First-principles data

rev-vdW-DF2 predicts that an ordered monolayer of the alkyne C14H26 (R-C≡CH → RCC* + ½ H2, R = dodecyl) on bare Rh(111) substrate (4.02 molecules per square nanometre, with 1 in the computational cell) (remark: this kind of calculation missed its lab check; such changes were mostly too negative) has a WF shift vs. uncoated substrate of -1.49 eV.

DFT-r2SCAN gives an O atom (bonded to 2 In and 1 Ga; 3.86 Å from the defect) at an O vacancy holding two H (charge 0; as two H on metals; the missing O was bonded to 1 In and 2 Ga; nearest metals Ga at 1.8 Å, In at 2.2 Å, Ga at 2.4 Å, Ga at 3.4 Å and Ga at 3.8 Å) in amorphous multicomponent oxide with In, Ga and Zn cations in a mole ratio of 2:3:1 (remark: not checked against measurements; a learned potential made the glass; with the core hole its sign may differ) an initial-state contribution to the O 1s binding energy shift from the average over O atoms in the defect-free film of -0.03 eV and a change in the atom's initial-state O 1s binding energy on introducing the defect of -0.11 eV.